First-principles data

HSE06 predicts that a neutral O interstitial (Oᵢ) in Mg₃Y₃IrCuZn (P3) (pure-element reservoirs, 27-atom supercell) (remark: doubtful: it includes the strain energy of another functional's geometry) has a defect formation energy of -4.33 eV.

MVS gives CaY2HfP4 (P2/m) a density of states within about 0.4 eV of the Fermi level of 0.108 states/eV per atom.

vdW-DF2 gives Ca₂Ti₂SnO₈ (C2/m) (remark: doubtful: it includes the strain energy of another functional's geometry) an energy of formation of -3.08 eV per atom.

SevenNet-l3i5 (machine-learned potential) gives a (010)-oriented surface of MnP-type IrSi (Pnma) (film thickness 4.9 Å) a surface energy of 1.64 J/m².

r2SCAN gives ScPtGa (Pnma) a volume of 17.2 Å³ per atom.

optPBE-vdW predicts that an atomically thin sheet of HfTa₂Te₆ (C2/m) (1-layer-thick film) has a density of states within about 0.2 eV of the Fermi level of 0.681 states/eV per atom.

PET-OMat-S (machine-learned potential) predicts that PtNiAgAl₃ (P3m1) (remark: without LO-TO splitting) has a top optical phonon of 343 cm⁻¹.

PBEsol gives a neutral Sc vacancy (site 1 of 2) in Sc8InS4 (I4/m) (26-atom cell) a density of states within about 0.4 eV of the Fermi level of 0.745 states/eV per atom.

r2SCAN+rVV10 gives the (110) surface of Y2RuNi (Fm-3m) (9.5 Å film) a surface energy of 1.66 J/m².

PBEsol predicts that MnNi₃Ga₂ (P3̄m1) (remark: without LO-TO splitting) has a top optical phonon of 261 cm⁻¹.

r2SCAN+D3(BJ) predicts that the (100) surface of ScBiO3 (Pnma) (11.7 Å film) has an electron affinity of 3.04 eV.

r2SCAN+rVV10 predicts that a neutral W-on-Te antisite in WMo2S5Te (P3m1) (36-atom cell) has a mean outward shift of the defect site's first shell of neighbours of -0.053 Å and a largest shift of a host atom of 0.110 Å.

HISS+SOC predicts that a (001)-oriented surface of CsBeF₃ (P2₁2₁2₁) (film thickness 12.9 Å) has a theoretical smallest direct gap of 9.250 eV.

r2SCAN predicts that a neutral K vacancy defect (Vac(K)) in cubic perovskite KNiF₃ (pure-element reservoirs, 40-atom supercell) (remark: doubtful: two programs disagree under PBEsol) has a defect formation energy of 5.46 eV.

r2SCAN gives MgCuSb (Pnma) a density of states within about 0.4 eV of the Fermi level of 0.108 states/eV per atom.

HISS gives a (101̄0)-cut slab of Ca₃Mg₃In₂Ga (~14 Å thick, indexed on the ordered crystal's axes, outermost Ca replaced by Li) (remark: doubtful) a density of states within about 0.2 eV of the Fermi level of 0.336 states/eV per atom.

vdW-DF3-opt2 gives a (010)-oriented surface of ordered NbW₀.₅Mo₁.₅ (Cmmm) (film thickness 20.2 Å) (remark: doubtful) a density of states within about 0.2 eV of the Fermi level of 0.621 states/eV per atom.

LDA gives a (100)-oriented surface of SrMgSn (Pnma) (film thickness 4.0 Å) (remark: doubtful: it includes the strain energy of another functional's geometry) a surface energy of 0.92 J/m².

PBEsol predicts that a (010)-oriented surface of Ca₂ZrO₄ (Pbam) (film thickness 19.6 Å) has an electron affinity of 1.46 eV.

PBEsol predicts that a (101) film of Nb2Pt (about 12 Å thick) has a density of states within about 0.2 eV of the Fermi level of 1.145 states/eV per atom.

PET-OMat-S (machine-learned potential) gives a Si-for-Sb substitution (Si(Sb)) (8-fold site) in RbSb (P2₁/c) (sublattice concentration 1/16) a substitution energy of 1.20 eV.

BEEF-vdW gives a neutral H vacancy (site 2 of 2) in K3H2GeNO3 (P-1) (40-atom cell, from the pure elements) (remark: doubtful: it includes the strain energy of another functional's geometry) a defect formation energy of 2.19 eV.

TASK gives an atomically thin sheet of WTe₂ (P6̄m2) (2-layer) a mean electron mass of 0.29 electron masses.

HSE12s predicts that an In-for-Ga substitution (In(Ga)) (2-fold site) in FeGa₅ (I4/mcm) (sublattice concentration 1/20) has a density of states within about 0.4 eV of the Fermi level of 0.279 states/eV per atom.